Simulation summary

r2SCAN meta-GGA predicts that Y2MgN (yttrium magnesium nitride) (#63) has a ΔHf of -1.0 eV atom⁻¹.
r2SCAN meta-GGA predicts that the (10-10) facet of Y5Co19P12 (yttrium cobalt phosphide) (#189) has a surface energy σ of 1.9 J m⁻².
strained cells' stresses (r2SCAN) predicts that AgCuInGaTe4 (#82) has a longitudinal modulus used as AMSET input of 74 GPa.
r2SCAN meta-GGA gives pyrochlore cadmium pyrotantalate(3 3 1) a surface energy σ of 1.4 J m⁻².
r2SCAN meta-GGA gives YPd2O4 (yttrium palladium oxide) (#88) a ρ of 7.35 g/cc, an E_hull (compound itself excluded from the hull) of -20 meV atom⁻¹, a cohesive energy (E_coh) of 5.19 eV atom⁻¹ and a D(EF) of 0.34 per eV per atom.
r2SCAN+D4, from the Fermi surface gives LiZrAs (lithium zirconium arsenide) (#129) a mean free-carrier plasma frequency ωpl of 3.06 eV.
r2SCAN meta-GGA gives Ru3Os intermetallic (#194) a K0 of 362 GPa.
GGA-PBEsol predicts that Li2AuSn intermetallic (#216) (wavelength: 633, thickness: 10) has a difference in reflectivity between polarization directions at a wavelength of 633 nm of 0 points.